tetragonal AuRh3Y4 in P4/mmm, #123, neutral V_Rh (site 1 of 2), supercell size: 32 atoms
functional: DFT (r2SCAN)
average outward movement of the atoms coordinating the defect site: 0.012 Å
maximum host-atom displacement: 0.032 Å

tetragonal SnPt9Zr2 in P4/mmm, #123, neutral Sn_Pt (site 2 of 4), supercell size: 24 atoms
functional: DFT (r2SCAN)
density of electronic states g(E) within roughly 0.4 eV on either side of the Fermi level: 0.498 states/eV per atom